Calculated properties

Task: estimate the GGA-PBEsol result for Sc₅Se₄(10-11) (R-3m, no. 166).
Answer: surface energy 0.87 J/m²

Q: What does r2SCAN meta-GGA give for Ca₂Ge₃O₈(110) (C2/m, no. 12)?
A: The surface energy is 0.98 J/m².

Task: estimate the r2SCAN meta-GGA result for body-centered tetragonal niobium dioxide(110) (I4₁/a, no. 88).
Answer: surface energy 1.23 J/m²

Q: What does r2SCAN meta-GGA give for Na₅C₄S₂(010) (Cmcm, no. 63)?
A: The surface energy is 0.20 J/m².

Task: estimate the r2SCAN+rVV10 result for the (40-1) surface of GaNbO4 (C2/m).
Answer: surface energy 0.94 J/m²

Task: estimate the r2SCAN+rVV10 result for LiGeTaO₅(100) (P2₁/c, no. 14).
Answer: surface energy 1.10 J/m²

Q: What does r2SCAN meta-GGA give for HfW₂N₄(100) (Pmc2₁, no. 26)?
A: The surface energy is 2.36 J/m².

Task: estimate the r2SCAN meta-GGA result for V₆IrSi(100) (F4₁32, no. 210).
Answer: surface energy 2.89 J/m²

Task: estimate the r2SCAN meta-GGA result for MgTi₄O₃(0001) (R-3m, no. 166).
Answer: surface energy 1.92 J/m²

Q: What does r2SCAN meta-GGA give for KGa₃Al₂SnP₆(11-21) (P3m1, no. 156) (remark: may be polar)?
A: The surface energy is 0.89 J/m².

Task: estimate the r2SCAN+rVV10 result for InSnBi(10-12) (P6₃/mmc, no. 194).
Answer: surface energy 0.49 J/m²

Q: What does r2SCAN+rVV10 give for the (001) surface of SnGeSeS (P21/m)?
A: The surface energy is 0.23 J/m².

Q: What does r2SCAN meta-GGA give for Zr₃Al₂SiN(110) (Fd-3m, no. 227)?
A: The surface energy is 1.68 J/m².

Task: estimate the r2SCAN meta-GGA result for Sr₂HfO₄(111) (Pbam, no. 55).
Answer: surface energy 0.88 J/m²

Q: What does r2SCAN meta-GGA give for the (211) surface of Mo2MnB2 (P4/mbm)?
A: The surface energy is 3.14 J/m².

Task: estimate the r2SCAN+D4 result for SiB₂C₄SOClF₂₇(121) (P1, no. 1).
Answer: surface energy 0.07 J/m²